Simulation summary

We ran B2GP-PLYP-D3(BJ)//ωB97X-D3(BJ) on gaseous CuBr (name: copper monobromide) (remark: this method's mean absolute error is over its lab check's limit) and found that its electron affinity E(optimized neutral) − E(optimized anion) is 1.35 eV.
When gaseous BCpMe (name: (cyclopentadienyl)(methyl)boron) is calculated with ωB97M-V//ωB97X-D3(BJ) (remark: not checked against measurements), the electron affinity E(optimized neutral) − E(optimized anion) is 1.11 eV.
We ran r2SCAN-D4//ωB97X-D3(BJ) on gaseous MoO2 (name: molybdenum dioxide) and found that its electron affinity E(optimized neutral) − E(optimized anion) is 1.97 eV.
We ran B2GP-PLYP-D3(BJ)//ωB97X-D3(BJ) on gaseous SbMe2(OiPr) (name: isopropoxodimethylantimony) (remark: not checked against measurements; the ion is at best metastable) and found that its electron affinity E(optimized neutral) − E(optimized anion) is -0.24 eV and its E(neutral) − E(anion) at the anion's equilibrium geometry is 0.39 eV.
When gaseous Zr(vinyl)(NMe2)3 (name: tris(dimethylamido)(vinyl)zirconium) is calculated with r2SCAN-D4//ωB97X-D3(BJ) (remark: not checked against measurements; the ion is at best metastable), the electron affinity E(optimized neutral) − E(optimized anion) is 0.06 eV and the E(neutral) − E(anion) at the anion's equilibrium geometry is 0.52 eV.
When gaseous ZrCl2(NiPr2) (name: dichloro(diisopropylamido)zirconium) is calculated with ωB97M-V//ωB97X-D3(BJ) (remark: not checked against measurements), the electron affinity E(optimized neutral) − E(optimized anion) is 0.82 eV.
When gaseous Hf(OMe)3(thf) (name: trimethoxo(tetrahydrofuran)hafnium) is calculated with ωB97M-V//ωB97X-D3(BJ) (remark: not checked against measurements), the adiabatic EA (anion relaxes to weakly associated fragments) is 0.09 eV.
We ran PBE0-D3(BJ)//ωB97X-D3(BJ) on gaseous NbO (name: niobium monoxide) and found that its electron affinity E(optimized neutral) − E(optimized anion) is 0.93 eV.